DFT results

At the r2SCAN level, cubic O₃Re (space group Pm3̄m) (remark: doubtful) shows an electron-phonon coupling constant λ of 0.216 and an electrons' mean free path at 300 K of 24.36 nm.
At the PBEsol level, B1 CNb (remark: doubtful) shows an electron-phonon coupling constant λ of 0.803. Experiment gives CNb (Fm-3m) an electron–phonon coupling constant of 0.72.
According to r2SCAN, β-brass (CuZn) has an electron-phonon coupling constant λ of 0.300 and an electrons' mean free path at 300 K of 18.46 nm.
According to r2SCAN, beta-AlLi (space group Fd3̄m) has an electron-phonon coupling constant λ of 0.221 and an electrons' mean free path at 300 K of 15.55 nm.
According to PBEsol, rock-salt CTa (space group Fm3̄m) (at 8 GPa) has an electron-phonon coupling constant λ of 0.709 and an electrons' mean free path at 300 K of 5.292 nm. In the lab, CTa (Fm-3m) at ambient pressure shows an electron–phonon coupling constant of 0.62.
At the PBEsol level, Cu3Au-type InSc₃ shows an electron-phonon coupling constant λ of 0.857 and an electrons' mean free path at 300 K of 2.025 nm.
According to PBEsol, CdLi (space group Fd3̄m) (on the lattice of LiAl) has an electron-phonon coupling constant λ of 0.331 and an electrons' mean free path at 300 K of 16.16 nm.
According to r2SCAN, CsCl-type RuSi (space group Pm3̄m) has an electron-phonon coupling constant λ of 0.157 and an electrons' mean free path at 300 K of 43.34 nm.
At the r2SCAN level, B2 AlRu (at 10 GPa) shows an electron-phonon coupling constant λ of 0.366 and an electrons' mean free path at 300 K of 9.854 nm.
At the PBEsol level, CdMg₂ (space group Fm3̄m) shows an electron-phonon coupling constant λ of 0.329 and an electrons' mean free path at 300 K of 16.98 nm.
At the r2SCAN level, B2 RuTi (at 1.5 GPa) shows an electron-phonon coupling constant λ of 0.129 and an electrons' mean free path at 300 K of 37.40 nm.
According to PBEsol, C₂TaW (space group Pmm2) has an electron-phonon coupling constant λ of 0.661 and an electrons' mean free path at 300 K of 3.551 nm.
According to PBEsol, fcc Ir has an electron-phonon coupling constant λ of 0.396 and an electrons' mean free path at 300 K of 9.122 nm. Experiment gives Ir (Fm-3m) an electron–phonon coupling constant of 0.34 (by McMillan's formula).
According to r2SCAN, rock-salt TiN (space group Fm-3m) has an electron-phonon coupling constant λ of 0.761 and an electrons' mean free path at 300 K of 3.699 nm.
At the r2SCAN level, fluorite-type H₂La (space group Fm3̄m) shows an electron-phonon coupling constant λ of 0.260 and an electrons' mean free path at 300 K of 8.108 nm.
At the PBEsol level, CrB-type BNi (-3.6% biaxial strain in the (100) plane) shows an electron-phonon coupling constant λ of 0.210 and an electrons' mean free path at 300 K of 13.18 nm.
At the r2SCAN level, MgRh (space group Pm3̄m) (on the lattice of RhAl) shows an electron-phonon coupling constant λ of 0.158 and an electrons' mean free path at 300 K of 24.38 nm.
According to PBEsol, AlCo₂Mo (space group P4/mmm) (on the lattice of NbCo2Al) (remark: doubtful) has an electron-phonon coupling constant λ of 0.234.
According to r2SCAN, InSb (space group Pm3̄m) (on the lattice of RhIn) has an electron-phonon coupling constant λ of 0.508 and an electrons' mean free path at 300 K of 16.86 nm.
At the PBEsol level, fcc Li (+3.6% biaxial strain in the (110) plane, other dimensions held) shows an electron-phonon coupling constant λ of 0.348 and an electrons' mean free path at 300 K of 11.67 nm. Experimentally, unstrained Li (phase not stated) has an electron–phonon coupling constant of 0.25 (point-contact (transport-like) lambda, free-electron model, point-contact spectroscopy).
According to r2SCAN, B2 AgMg has an electron-phonon coupling constant λ of 0.235 and an electrons' mean free path at 300 K of 25.90 nm.
According to PBEsol, C54 Si₂Ti (space group Fddd) (-1% biaxial strain in the (001) plane) has an electron-phonon coupling constant λ of 0.260 and an electrons' mean free path at 300 K of 12.95 nm.
At the r2SCAN level, Cu (space group Fm-3m) (at 8 GPa) shows an electron-phonon coupling constant λ of 0.114 and an electrons' mean free path at 300 K of 43.70 nm. In experiments on Cu (Fm-3m) at ambient pressure, the electron–phonon coupling constant is 0.13 (average over Fermi surface).
At the PBEsol level, Mo₂NbW (space group Fm3̄m) (remark: doubtful) shows an electron-phonon coupling constant λ of 0.271.